DFT results

Crystal  Space group  Theory  Result
CuRu₅V₄  P4/mmm  r²SCAN  CIE L* 84; a* -1; b* coordinate in CIELAB colour space -1; metric chroma C*_ab 1
RbCl₄F  C2/c  r2SCAN+rVV10  E_above_hull 36 meV/atom; atomization energy per atom 2.26 eV/atom; D_calc 2.59 g/cc